Calculated properties

- baddeleyite (ZrO2), nearest-neighbor Sr(Zr)–Cl(O) pair: hybrid DFT (HSE06) (remark: Cl_O–Sr_Zr(+1) is lower with its parts further apart; the host may rearrange around Sr_Zr(0)) binding energy for Cl(O)⁺¹ + Sr(Zr)⁰ ⇌ (Cl(O)–Sr(Zr))⁺¹ (positive means attraction) 0.59 eV
- beta-Na2S2 (space group P63/mmc), electrons: r²SCAN with spin–orbit coupling (S²σ/τ)_max at T = 600 K 8.8 ×10¹⁰ W/(m K² s)